Simulation summary

La2Pd4GeAs3 in P-4m2, No. 115 by DFT (r2SCAN) → reflectivity at 450 nm 43 %, reflectivity at 550 nm 47 %, reflectivity at 633 nm 44 %, reflectivity at 650 nm 44 %
WRhPt in Imm2, No. 44 by DFT (r2SCAN) → reflectivity at 450 nm 62 %, reflectivity at 550 nm 60 %, reflectivity at 633 nm 59 %, reflectivity at 650 nm 59 %
YZr2Zn in P4mm, No. 99 by DFT (r2SCAN) → reflectivity at 450 nm 51 %, reflectivity at 550 nm 51 %, reflectivity at 633 nm 57 %, reflectivity at 650 nm 58 %
CuZn4Al in Fmmm, No. 69 by DFT (r2SCAN) → reflectivity at 450 nm 76 %, reflectivity at 550 nm 77 %, reflectivity at 633 nm 76 %, reflectivity at 650 nm 75 %
Ti4SnC2 in R-3m, No. 166 by DFT (r2SCAN) → reflectivity at 450 nm 46 %, reflectivity at 550 nm 40 %, reflectivity at 633 nm 46 %, reflectivity at 650 nm 47 %
Ba2Rh2Sn3 in C2/m, No. 12 by DFT (r2SCAN) → reflectivity at 450 nm 44 %, reflectivity at 550 nm 45 %, reflectivity at 633 nm 46 %, reflectivity at 650 nm 46 %
La2Mg4PdCu in Amm2, No. 38 by DFT (r2SCAN) → reflectivity at 450 nm 63 %, reflectivity at 550 nm 66 %, reflectivity at 633 nm 66 %, reflectivity at 650 nm 65 %
Tb2BiO2 in I4/mmm, No. 139 by DFT (r2SCAN) → reflectivity at 450 nm 16 %, reflectivity at 550 nm 39 %, reflectivity at 633 nm 64 %, reflectivity at 650 nm 65 %